compound; symmetry; theory; result
tetragonal Ba2SrCaPd; P4/mmm, #123; r2SCAN; "Vzz at the Ba nucleus -7.98 ×10²¹ V/m²; EFG asymmetry (Ba) 0.31; unsigned quadrupole coupling constant (QCC) of Ba 45.5 MHz; highest Ba NQR frequency 23.1 MHz; Vzz at the Ca nucleus -3.98 ×10²¹ V/m²; EFG asymmetry (Ca) 0.00"
monoclinic Cs2CuI3; C2/c, #15; r2SCAN+rVV10; "Vzz at the Cs nucleus 4.41 ×10²¹ V/m²; EFG asymmetry (Cs) 0.27; unsigned quadrupole coupling constant (QCC) of Cs 0.366 MHz; highest Cs NQR frequency 0.078 MHz; Vzz at the Cu nucleus 9.00 ×10²¹ V/m²; EFG asymmetry (Cu) 0.07"
Tl2TaF7; C2/c; r2SCAN; "Vzz at the Tl nucleus -5.64 ×10²¹ V/m²; EFG asymmetry (Tl) 0.94; Vzz at the Ta nucleus -18.7 ×10²¹ V/m²; EFG asymmetry (Ta) 0.63; unsigned quadrupole coupling constant (QCC) of Ta 1430 MHz; highest Ta NQR frequency 294 MHz"
HfTaCo2H6; Amm2; r2SCAN; "Vzz at the Hf nucleus 8.89 ×10²¹ V/m²; EFG asymmetry (Hf) 0.95; unsigned quadrupole coupling constant (QCC) of Hf 725 MHz; highest Hf NQR frequency 140 MHz; Vzz at the Ta nucleus -3.65 ×10²¹ V/m²; EFG asymmetry (Ta) 0.26"
monoclinic Hf3SnO8; P2, #3; r2SCAN; "Vzz at the Sn nucleus 3.62 ×10²¹ V/m²; EFG asymmetry (Sn) 0.38"
monoclinic TlSbBr4; C2/c, #15; r2SCAN+rVV10; "Vzz at the Tl nucleus 6.06 ×10²¹ V/m²; EFG asymmetry (Tl) 0.73; Vzz at the Sb nucleus -15.7 ×10²¹ V/m²; EFG asymmetry (Sb) 0.24; unsigned quadrupole coupling constant (QCC) of Sb 206 MHz; highest Sb NQR frequency 61.1 MHz"
tetragonal GeO2; I-42d, #122; r2SCAN; "Vzz at the Ge nucleus 1.00 ×10²¹ V/m²; EFG asymmetry (Ge) 0.00; unsigned quadrupole coupling constant (QCC) of Ge 4.73 MHz; highest Ge NQR frequency 0.788 MHz; Vzz at the O nucleus 12.1 ×10²¹ V/m²; EFG asymmetry (O) 0.58"
orthorhombic LaWO4Cl; Pnma, #62; r2SCAN; "Vzz at the Cl nucleus 0.68 ×10²¹ V/m²; EFG asymmetry (Cl) 0.78; unsigned quadrupole coupling constant (QCC) of Cl 1.34 MHz; highest Cl NQR frequency 0.735 MHz"
orthorhombic CsGdZnTeSe2; Cmcm, #63; r2SCAN+rVV10; "Vzz at the Te nucleus -14.2 ×10²¹ V/m²; EFG asymmetry (Te) 0.88; Vzz at the Se nucleus 16.3 ×10²¹ V/m²; EFG asymmetry (Se) 0.10"
trigonal Cs3SrHg2F9; P-3m1, #164; r2SCAN; "Vzz at the Sr nucleus -0.67 ×10²¹ V/m²; EFG asymmetry (Sr) 0.00; unsigned quadrupole coupling constant (QCC) of Sr 4.93 MHz; highest Sr NQR frequency 0.821 MHz"
tetragonal Rh2VSi; I4/mmm, #139; r2SCAN; "Vzz at the Si nucleus 0.43 ×10²¹ V/m²; EFG asymmetry (Si) 0.00"
orthorhombic RbNa2H3; Immm, #71; r2SCAN; "Vzz at the Rb nucleus 2.10 ×10²¹ V/m²; EFG asymmetry (Rb) 0.26; unsigned quadrupole coupling constant (QCC) of Rb 6.78 MHz; highest Rb NQR frequency 3.43 MHz; Vzz at the Na nucleus 0.33 ×10²¹ V/m²; EFG asymmetry (Na) 0.02"